First-principles data

- BaGaSiH (P3m1): r2SCAN meta-GGA band gap Eg neglecting spin-orbit coupling (r2SCAN) 0.77 eV
- KRaBiTeO6 (P4/nmm): r2SCAN meta-GGA band gap Eg neglecting spin-orbit coupling (r2SCAN) 2.04 eV
- Rb2HfO2(OH)2 (C2/m): r2SCAN meta-GGA band gap Eg neglecting spin-orbit coupling (r2SCAN) 4.51 eV
- LiVTe3O12 (P2): r2SCAN meta-GGA band gap Eg neglecting spin-orbit coupling (r2SCAN) 2.09 eV
- Ca4AsBr5 (C2/m): r2SCAN meta-GGA band gap Eg neglecting spin-orbit coupling (r2SCAN) 2.18 eV
- Ca3PbTe4 (Cmmm): r2SCAN meta-GGA band gap Eg neglecting spin-orbit coupling (r2SCAN) 2.33 eV
- CuScSe2 (C2/m): r2SCAN meta-GGA band gap Eg neglecting spin-orbit coupling (r2SCAN) 0.90 eV
- RbYTe2 (P63/mmc): r2SCAN meta-GGA band gap Eg neglecting spin-orbit coupling (r2SCAN) 1.69 eV
- NaAuS3 (C2/c): r2SCAN meta-GGA band gap Eg neglecting spin-orbit coupling (r2SCAN) 1.67 eV
- Cs2KHTe (P4/mmm): r2SCAN meta-GGA band gap Eg neglecting spin-orbit coupling (r2SCAN) 2.03 eV
- C2H4O2 (Pna21): r2SCAN meta-GGA band gap Eg neglecting spin-orbit coupling (r2SCAN) 5.72 eV
- BaCa2SnBr8 (P2/m): r2SCAN meta-GGA band gap Eg neglecting spin-orbit coupling (r2SCAN) 3.45 eV